{"formula": "Co1 H6 Lu1", "sg": "R3̄m", "case": "under biaxial strain of +1.5% in the (0001) plane", "xc": "DFT-HSE06", "calculated band gap E_g [eV]": 2.28}
{"formula": "ZnC4H4Se3S", "sg": "P1", "xc": "DFT-r2SCAN", "calculated band gap E_g [eV]": 2.18}
{"formula": "NaAgPtBr6", "sg": "P312", "xc": "DFT-HSE06", "calculated band gap E_g [eV]": 1.96}
{"formula": "Zr3NiAuCuAl3", "sg": "P-6", "xc": "WC", "calculated band gap E_g [eV]": 0.00}
{"formula": "Ag3 Ga3 S3 Se1 Te2", "sg": "P31m", "xc": "rVV10", "calculated band gap E_g [eV]": 0.00}
{"formula": "Sr5MgS6", "sg": "C2/m", "case": "+2.4% uniaxial strain along [010]", "xc": "DFT-HSE06", "calculated band gap E_g [eV]": 3.48}
{"formula": "Hf1 Pt1 S6 Ti1", "sg": "P3m1", "xc": "evGW0@PBEsol", "calculated band gap E_g [eV]": 1.33}
{"formula": "Hf2 S1 Se5 Zr1", "sg": "P3m1", "case": "-1% [112̄0] uniaxial strain", "xc": "DFT-HSE06", "calculated band gap E_g [eV]": 0.95}